Q: What does r2SCAN on r2SCAN+rVV10 geometries give for a free-standing (111) slab of polar orthorhombic (Pca21) HfO2 with 6 cation layers (polar axis c, with 1 × (OH⁻ added on the positive face and H⁺ added on the negative face), doped with 1 Si for Hf per 45 Å² cell, dopants in the outermost cation layer at the polarization's positive face) (remark: not checked against measurements)?
A: The silicon doping energy ΔE for film + SiO2 (α-cristobalite) → doped film + HfO2 (monoclinic) is 0.955 eV per Si.

Q: What does LDA on r2SCAN+rVV10 geometries give for a free-standing (010) slab of polar orthorhombic (Pca21) ZrO2 with 6 cation layers (2×1 surface supercell, polar axis c, bare, 1 Si on the Zr sublattice per 54 Å² cell, dopants in the middle layers) (remark: not checked against measurements)?
A: The silicon doping energy ΔE for film + SiO2 (α-cristobalite) → doped film + ZrO2 (monoclinic) is 0.590 eV per Si and the doping-induced change in vacuum-level offset (absolute value) is 0.09 eV.